DFT results

1. rhombohedral Bi2Te3 in R-3m, rhombohedral, boron replacing tellurium (B_Te), 6c site, 3 Bi and 2 Te neighbors at an average distance of 3.36 Å: DD-RSH-CAM distance between B and its nearest neighbor Te in the +5 charge state 2.17 angstrom, B dopant offset from the lattice site at q = +5 4.17 angstrom, distance between B and its nearest neighbor Te in the +4 charge state 2.17 angstrom, B dopant offset from the lattice site at q = +4 3.35 angstrom